Q: What does B3LYP-D4/C-PCM give for the first transition state in the aqueous oxidation of the In-P bond of In(OH)2(H2O)-PH2 (a cluster model of InP) by H2O2 (4 further explicit waters, etchant at 1 mol/L, multistep oxidation; at this point: P-O forms, O-O breaks and 2 H transfers)?
A: The length of the In–P bond to the leaving group is 2.524 angstrom and the unsigned wavenumber of the imaginary mode is 533 cm-1.